Q: What does r²SCAN give for the (111) surface of Tl2ReCl6 (Fm-3m) (11.2 Å film) (remark: not the ground state)?
A: The magnetic moment is 0.33 μB/atom.

Task: estimate the HSE03 result for the (010) face of PtNi$_2$Cu$_3$ (#8) (film 3.9 angstroms in thickness) (remark: doubtful).
Answer: magnetic moment 0.29 μB/atom

Q: What does r²SCAN+rVV10 give for ordered MnBr$_{0.25}$Cl$_{0.25}$I$_{2.5}$ (#44)?
A: The magnetic moment is 1.00 μB/atom.

Q: What does HSE give for Fe$_3$Ga$_2$ (#166)?
A: The magnetic moment is 1.60 μB/atom.